formula & space group & system & functional & remark & result \\
\hline
L21 Au$_2$InLu & - & r2SCAN-relaxed structure & HSE06 + Boltzmann transport with a constant mean free path & not checked against measurements & transverse orbital magnetoresistance Δρ/ρ (averaged over three axes, with field times mean free path at 100 T nm) 1.8 %; transverse orbital magnetoresistance Δρ/ρ (averaged over three axes, with field times mean free path at 1000 T nm) 46 %; longitudinal orbital magnetoresistance Δρ/ρ (averaged over three axes, with field times mean free path at 100 T nm) 1.3 %; longitudinal orbital magnetoresistance Δρ/ρ (averaged over three axes, with field times mean free path at 1000 T nm) 20 % \\
reaction Rh(acac)3* + H* → Rh(acac)2* + Hacac* on Al/Rh-terminated RhAl(110) & - & Hacac: acetylacetone (enol), acac: acetylacetonate & r²SCAN+rVV10//rev-vdW-DF2 & the same calculation in rev-vdW-DF2 missed its lab check; a lower path, on which other bonds change too, may exist; only an estimate, as no saddle converged & activation barrier from the separately adsorbed reactants 0.97 eV \\
amorphous HfO$_2$ with 6.7 OH/nm² & - & reaction O-[C6H11]* + Ru(EtCp)2 → O-Ru(EtCp)* + [C6H11]EtCp (Ru(EtCp)2 = bis(ethylcyclopentadienyl)ruthenium) at a full inhibitor layer of 3-hexyne (bound by hexyne + H* → C6H11*; 2.5 per nm²), less one molecule per cell,, 1.19 nm² surface unit cell & HSE06-D3(BJ)//r²SCAN+rVV10 & not checked against measurements; crowded by its periodic images; one patch of a glass that a learned potential made & activation barrier (from the adsorbed state) 3.85 eV \\
gallium(III) nitride & #186 & substitutional Ge on the Ga site at a mixed-type threading dislocation with b = a + c, b = (1/3)⟨11-23⟩, u = [0001], gliding on (1-100), lowest-energy core of those found, linear defect density 1/(10.4 Å) & HSE06 on r²SCAN geometries & the same calculation in r2SCAN missed its lab check in Si; may not be converged with the cell's size & binding energy to the dislocation (positive if they attract, charge +1) 0.72 eV \\
amorphous In-Ga-Zn-O (In:Ga:Zn = 10:1:1) & - & In atom (bonded to 5 O; 2.98 Å from the defect) at an O vacancy (charge 0; the missing O was bonded to 3 In; nearest metals In at 1.5 Å, In at 1.9 Å, In at 2.6 Å, In at 3.0 Å and In at 3.5 Å) & HSE06 on r²SCAN geometries & such values missed their lab check, which had only other elements; a learned potential made the glass & quadrupole coupling C_Q of ¹¹⁵In 246 MHz \\
gaseous HfF3⁻ & - & singlet, anion of: hafnium trifluoride & ωB97X-D3(BJ) & - & Hf-F distance (center to ligand) 1.947 Å; F-Hf-F angle 120 degrees \\
gas-phase reaction BH2F → BHF + H & - & - & RPBE//PBE0-D3(BJ) & not checked against measurements & reaction enthalpy at 298 K 407.8 kJ/mol \\
the gas-phase dissociative ionization e⁻ + Ir(CO)(CNMe) → Ir(CNMe) + CO⁺ + 2 e⁻ & - & CNMe: methyl isocyanide & r²SCAN-D4//ωB97X-D3(BJ) & not checked against measurements & thermochemical threshold energy at 0 K 16.37 eV \\
gaseous TaClBr3 & - & name: tribromochlorotantalum & binary-encounter-Bethe (BEB) theory on Hartree-Fock orbitals with an ωB97M-V threshold & not checked against measurements; Hartree-Fock's electronic state may differ from DFT's & peak total electron-impact ionization cross section 18.2 Å²; electron energy at the peak of the ionization cross section 66 eV \\
clean Mo(110) & - & O atom (in O2Ru; bonded to Ru, and to 3 Mo of the surface; one of 2 alike) of reacted RuO4 (split into ORu (on Mo) and 3 × O (on Mo)), coverage 0.89 × 10¹⁴ cm⁻² & r²SCAN ΔSCF on r²SCAN+rVV10 geometries & not checked against measurements; other products may be lower & core-level O 1s binding-energy shift (relative to O bonded to Ru in gaseous RuO4, after adding the adsorbate-free surface's work function) -4.14 eV; initial-state part of the O 1s shift (relative to O bonded to Ru in gaseous RuO4, after adding the adsorbate-free surface's work function) -1.26 eV; final-state (screening) part of the O 1s shift (relative to O bonded to Ru in gaseous RuO4, after adding the adsorbate-free surface's work function) -2.88 eV \\
clean Ru(0001) & - & surface Ru atom (bonded to 9 Ru, and to S of the adsorbate; level with the adsorbate-free surface's top heavy atom; one of 2 alike) beside reacted BuSH (split into C4H9S (on Ru) and H (on Ru)), coverage 0.99 × 10¹⁴ cm⁻² & r²SCAN on r²SCAN+rVV10 geometries & other products may be lower & Bader charge of Ru (ground state) 0.04 e; Bader charge of Ru (with the core hole, counting its charge) -0.24 e \\
amorphous In-Ga-Zn-O (In:Ga:Zn = 2:1:2) & - & O atom (bonded to 1 In and 2 Zn; to 1 In and 3 Zn without the defect; 2.51 Å from the defect) at an O vacancy holding one H (charge +1; as H on metal; the missing O was bonded to 3 In and 1 Zn; nearest metals Zn at 1.8 Å, In at 2.2 Å, In at 2.4 Å, In at 2.6 Å and In at 3.2 Å) & r2SCAN meta-GGA & such values missed their lab check; a learned potential made the glass & quadrupole coupling C_Q of ¹⁷O -2.74 MHz; field-gradient asymmetry η 0.57 \\
gaseous Rh(allyl) & - & name: (allyl)rhodium & B2GP-PLYP-D3(BJ)//ωB97X-D3(BJ) & not checked against measurements; more diffuse functions might bind the anion more & adiabatic electron affinity 0.23 eV; anion vertical detachment energy 0.21 eV \\
amorphous In-Ga-Zn-O (In:Ga:Zn = 3:1:2) & - & O atom (bonded to 2 In and 1 Ga at 1.84 to 2.14 Å), melt-quench model no. 2, without defects & r²SCAN with semicore states & such values missed their lab check; a learned potential made the glass & quadrupole coupling C_Q of ¹⁷O 5.08 MHz \\
IGZO & #10 & O-Ga pair (O$_{i}$–Ga$_{Zn}$), Ga and Zn ordered in rows, charge 0, spin 1/2, about C1 symmetry, nucleus: O with 2 Ga at 1.81 to 1.88 Å, part of the defect and with the most spin & HSE06 hybrid DFT & this charge is never the stable one; the sign means little, as η is near 1 & quadrupole coupling eQVzz/h of ¹⁷O -9.09 MHz; field-gradient asymmetry η 0.93 \\
amorphous SiO$_2$ with 4.1 OH/nm² & - & reaction O-H* + SiMe2(C2H4CF3)(NMe2) → O-SiMe2(C2H4CF3)* + HNMe2 (SiMe2(C2H4CF3)(NMe2) = (dimethylamino)dimethyl(3,3,3-trifluoropropyl)silane), surface cell area 1.45 nm², p = 10 Pa & transition-state theory on ωB97M-V//r²SCAN+rVV10 & r2SCAN+rVV10 missed its lab check on sticking probabilities; one patch of a glass that a learned potential made; the saddle may be that of another motion; the slab has a lower form & Arrhenius activation energy of the reaction from the adsorbed state (250 °C) 0.56 eV; log10 of the rate constant of the reaction from the adsorbed state in s⁻¹ (250 °C) 6.3; log10 of the reverse rate constant in s⁻¹ (250 °C) 0.4; log10 of the reaction probability per collision (250 °C) -3.2 \\